Computed values

PET-OMat-S (machine-learned potential) predicts that Mn$_3$HgSeTe$_3$ (P3m1) (remark: not the ground state) has an E$_f$ of -0.16 eV/atom.
DFT (PBEsol) predicts that Co$_4$Nb$_3$TaLa$_2$ (C222) has an E$_f$ of -0.05 eV/atom.
hybrid DFT (HSE06) predicts that Pt$_3$Mo (I4/mmm) has an E$_f$ of -0.31 eV/atom.
rev-vdW-DF2 gives NiAsS$_4$ (C2/m) (remark: doubtful: it includes the strain energy of another functional's geometry) an E$_f$ of -0.22 eV/atom.
DFT (r2SCAN) gives TaMo3CN (Cm) an E$_f$ of -0.31 eV/atom.
r2SCAN+D3(BJ)+SOC gives PtWTa$_6$ (I4/mmm) an E$_f$ of -0.22 eV/atom.
DFT-LDA predicts that W2ZnSi3 (P4mm) has an E$_f$ of -0.14 eV/atom.
MACE-MPA-0 (machine-learned potential) predicts that In$_2$CdGeO$_6$ (R3) has an E$_f$ of -1.63 eV/atom.
optPBE-vdW gives PdSnPt$_2$Se$_8$ (P$\bar{1}$) an E$_f$ of -0.34 eV/atom.
PET-MAD-S 1.6 (machine-learned potential) predicts that GaInCaTe$_2$S$_2$ (P1) has an E$_f$ of -1.00 eV/atom.
optB88-vdW predicts that BiCa$_2$K$_2$As (P4mm) (remark: doubtful: it includes the strain energy of another functional's geometry) has an E$_f$ of -0.86 eV/atom.
DFT (PBEsol) gives WCrF$_6$ (R$\bar{3}$) an E$_f$ of -2.24 eV/atom.
rMS-RPBEl gives Pb$_2$Pt (Fm$\bar{3}$m) an E$_f$ of -0.17 eV/atom.
r2SCAN+SOC predicts that TiWGe4 (F222) has an E$_f$ of -0.08 eV/atom.
DFT (PBEsol) predicts that AgLi$_2$PSe$_2$S$_2$ (Fmm2) has an E$_f$ of -0.61 eV/atom.
DFT (r2SCAN) gives SrMgAgBi (F-43m) an E$_f$ of -0.35 eV/atom.
MACE-MPA-0 (machine-learned potential) gives Ag2CdZn3AlGaS8 (P1) an E$_f$ of -0.71 eV/atom.
vdW-DF3-opt2 gives InScAl6N8 (P3m1) an E$_f$ of -1.35 eV/atom.
DFT (r2SCAN) gives Ti$_2$PbSnO$_6$ (I4mm) an E$_f$ of -2.51 eV/atom.
MACE-MPA-0+D3(BJ) (machine-learned potential) gives Ca$_2$NaKBr$_6$ (R3) an E$_f$ of -2.18 eV/atom.
hybrid DFT (HSE06) gives GaSc$_4$YN$_6$ (Pmmm) an E$_f$ of -1.64 eV/atom.
DFT (r2SCAN) gives KCs$_3$RbF$_5$ (Cm) an E$_f$ of -2.86 eV/atom.
PET-MAD-S 1.6 (machine-learned potential) gives AuPtLaAl (R3m) an E$_f$ of -1.02 eV/atom.
DFT (PBEsol) gives CaIn3Zn (I4mm) an E$_f$ of -0.27 eV/atom.
DFT (PBEsol) gives NiAlRu$_2$ (Pmm2) an E$_f$ of -0.21 eV/atom.
DFT (PBEsol) gives Al$_5$ZrTi$_2$ (I4/mmm) an E$_f$ of -0.48 eV/atom.
rVV10 predicts that GaIn$_2$AlTe$_2$SeS (Cm) has an E$_f$ of -0.45 eV/atom.
MACE-MPA-0+D3(BJ) (machine-learned potential) gives Zn$_2$Cd$_2$MgSe$_5$ (Imm2) an E$_f$ of -0.74 eV/atom.
RPA@r2SCAN predicts that AlK$_2$H$_5$ (P4/mmm) has an E$_f$ of -0.32 eV/atom.
DFT (r2SCAN) gives Y2Ag2TeSSe2 (Cm) an E$_f$ of -1.38 eV/atom.
PET-OMAD-S (machine-learned potential) predicts that Ge$_2$SnTe$_4$ (C2/m) has an E$_f$ of -0.08 eV/atom.
DFT (r2SCAN) gives GaPtLaZn$_2$ (I4mm) an E$_f$ of -0.73 eV/atom.